- RhAl (Pm-3m), Ga migration by the vacancy mechanism, on Al's site, paired with a vacancy of Al: optB86b-vdW on r2SCAN geometries (remark: not checked against measurements; activation energies built on it missed their lab check) E_m (3D) 1.99 eV, energy of the highest solute–vacancy exchange transition state above the lowest-energy solute–vacancy pair 1.64 eV
- molybdenum mononitride (Pnma), vacancy-mediated migration of Y, replacing molybdenum, paired with a molybdenum vacancy, with b < c < a: optB86b-vdW on r2SCAN geometries (remark: not checked against measurements; the perfect host can distort, which makes this less sure; a structure wasn't relaxed in its final electronic state; activation energies built on it missed their lab check) diffusion barrier along [010] 3.39 eV, upper bound on the migration barrier within the (100) plane 3.59 eV, upper-bound activation energy for migration in three dimensions 3.73 eV, energy of the highest solute–vacancy exchange transition state above the lowest-energy solute–vacancy pair 0.97 eV
- diffusion of the pair of substitutional W and a vacancy on Al sites along the coincidence interface of Al3Sc(111) with O-terminated α-quartz SiO2(0001), 3:4 surface unit cells, twist angle 30°, in-plane strain in SiO2 of 1.7% and 1.7%: GGA-PBEsol (remark: the same calculation in r2SCAN missed its lab check; an idealized interface; the defect's lowest form includes an antisite, and might come apart; a lower structure may exist) diffusion barrier along [10-1] 3.59 eV, diffusion barrier along [-12-1] 3.59 eV, lowest activation energy for migration along the boundary minus that in the bulk 1.37 eV, migration barrier in the easiest direction minus the bulk's, plus the segregation energy -0.98 eV
- Al (Fm-3m), W migration by the vacancy mechanism, on Al's site, paired with a vacancy of Al: PBEsol on r2SCAN geometries (remark: not checked against measurements) E_m (3D) 2.49 eV, energy of the highest solute–vacancy exchange transition state above the lowest-energy solute–vacancy pair 2.49 eV, solute–vacancy binding energy (positive = attractive) 0.04 eV
- rhombohedral lanthanum aluminate (R-3c), Ga interstitial migration, path: the lowest for long-range travel, charge +1: HSE06 hybrid DFT (remark: not checked against measurements) migration barrier 1.04 eV
- tantalum hemicarbide (P-3m1), vacancy-mediated migration of Au, on the Ta sublattice, in a pair with one Ta vacancy: optB86b-vdW on r2SCAN geometries (remark: not checked against measurements; activation energies built on it missed their lab check) migration barrier within the (001) plane 2.92 eV, upper-bound activation energy for migration in three dimensions 4.85 eV, energy of the highest solute–vacancy exchange transition state above the lowest-energy solute–vacancy pair 2.08 eV
- IrSi (Pnma), Mn migration by the vacancy mechanism, on Ir's site, paired with a vacancy of Ir, axes b < a < c: optB86b-vdW on r2SCAN geometries (remark: not checked against measurements; activation energies built on it missed their lab check) diffusion barrier along [010] 2.59 eV, upper-bound activation energy for migration in three dimensions 2.75 eV, energy of the highest solute–vacancy exchange transition state above the lowest-energy solute–vacancy pair 2.59 eV
- diffusion of the pair of substitutional Ti and a vacancy on Si sites along the (011) twin boundary in MnP-type NiSi: GGA-PBEsol (remark: not checked against measurements) diffusion barrier along [100] 1.75 eV, diffusion barrier along [01-1] 1.75 eV, lowest activation energy for migration along the boundary minus that in the bulk 0.56 eV, migration barrier in the easiest direction minus the bulk's, plus the segregation energy 0.13 eV
- diffusion of the pair of substitutional B and a vacancy on Si sites along the coincidence interface of tetragonal MoSi2(110) with Ti-terminated TiN(111), matched at 4:9 surface cells, rotated by 0.1°, TiN strained by 0.9% and 0.6%: r2SCAN meta-GGA (remark: this method missed its lab check; an idealized interface) diffusion barrier along [-111] 2.27 eV, migration activation energy in-plane, at right angles to [-111] 2.27 eV, lowest activation energy for migration along the boundary minus that in the bulk 1.65 eV, migration barrier in the easiest direction minus the bulk's, plus the segregation energy -0.11 eV
- diffusion of the pair of substitutional O and a vacancy on N sites along the (10-12) twin boundary in WC-type TaN: RPBE (remark: not checked against measurements; not relaxed in its magnetic state) diffusion barrier along [1-210] 3.18 eV, lowest activation energy for migration along the boundary minus that in the bulk -0.34 eV, migration barrier in the easiest direction minus the bulk's, plus the segregation energy -3.16 eV
- ruthenium aluminide (Pm-3m), vacancy-mediated migration of Mo, starting from Mo_Ru + V_Ru, lowest-energy pair with Mo moved to the Al site: r2SCAN meta-GGA (remark: not checked against measurements; an upper bound; activation energies built on it missed their lab check) E_m (3D) 2.65 eV, energy of the highest solute–vacancy exchange transition state above the lowest-energy solute–vacancy pair 2.00 eV
- silver, Ag-vacancy-assisted migration of Ag-site Nb, path: the lowest for long-range travel: r2SCAN meta-GGA migration barrier 0.86 eV
- zirconium disilicide (Cmcm), vacancy-mediated migration of Fe, on Zr's site, paired with a Zr vacancy, axes c < a < b: optB86b-vdW on r2SCAN geometries (remark: not checked against measurements; activation energies built on it missed their lab check) diffusion barrier along [100] 3.45 eV, upper bound on the migration barrier within the (010) plane 3.56 eV, upper-bound activation energy for migration in three dimensions 5.01 eV, energy of the highest solute–vacancy exchange transition state above the lowest-energy solute–vacancy pair 2.42 eV
- diffusion of the pair of substitutional Ag and a vacancy on Al sites along the Σ5 (310)[001] symmetric tilt grain boundary in CsCl-type IrAl: r2SCAN meta-GGA (remark: not checked against measurements; a path might leave an antisite behind) diffusion barrier along [1-30] 5.21 eV, lowest activation energy for migration along the boundary minus that in the bulk -1.55 eV, migration barrier in the easiest direction minus the bulk's, plus the segregation energy -2.03 eV
- ScAl (Pm-3m), vacancy-mediated migration of Mo, on the Al sublattice, in a pair with one Al vacancy: r2SCAN meta-GGA (remark: not checked against measurements; the whole cell distorts, so it may depend on the cell's size; an upper bound; activation energies built on it missed their lab check) E_m (3D) 2.91 eV, energy of the highest solute–vacancy exchange transition state above the lowest-energy solute–vacancy pair 2.81 eV
- titanium nitride (Fm-3m), Re interstitial migration: r2SCAN meta-GGA (remark: not checked against measurements) E_m (3D) 1.25 eV, formation energy of the highest transition state for Re migration, referenced to bulk Re 12.36 eV